Computed values

formula, symmetry, system, functional, remark, calculated electronic band gap [eV], measured
TiS2, No. 136, -, TASK, doubtful: the gap is so narrow that the bands may be crossed or inverted, 0.12, "TiS2 (1T, P-3m1): band gap = 0.17 eV"
K2Au, P6/mmm, -, DFT-PBEsol, -, 0.00, -
HfVSe3Te, No. 6, FM state, HSEsol, -, 0.00, -
Bi2WO6, No. 12, -, HLE17, -, 2.02, -
YbI2, No. 58, -, DFT-PBEsol, doubtful: two programs disagree under PBEsol; 4f levels left out, 3.40, -
TaMo2O8, No. 164, -, mTASK, -, 0.00, -
Mg4La4BiAs3O2, No. 38, -, DFT-HSE06, -, 0.00, -
Zn2Ni12CuAg, No. 65, (001) plane strained biaxially by -1.5%, PBEsol+DMFT, -, 0.00, -
Zr3Ti3C2N4, Pmm2, "+2.4% uniaxial strain along [010], other dimensions held", OFR2, -, 0.00, -
Rb2Na3Br5, C2/m, "+1% uniaxial strain along [001], other dimensions held", DFT-HSE06, -, 5.17, -
Ca4Ni4Al, C2/m, +1.5% biaxial strain in the (010) plane, DFT-r2SCAN, -, 0.00, -
La4AgZn2Al, No. 12, C2/m-ordered, DFT-HSE06, -, 0.00, -
MgPb4SSe4, No. 87, (001) plane strained biaxially by +0.5%, DFT (LDA), -, 0.74, -
CrTa4NbB6, No. 10, -, HISS, -, 0.00, -
Mg2Zn4Se5Te, No. 8, (100) plane strained biaxially by +2%, DFT-r2SCAN, -, 1.58, -
Ti3Co3RhAl, No. 20, -, DFT-r2SCAN, -, 0.00, -